Calculated properties

At the DFT-r2SCAN level, orthorhombic Mo-Al compound MoAl3 (Immm) shows a net magnetic moment μ of 0.00 Bohr magnetons per atom.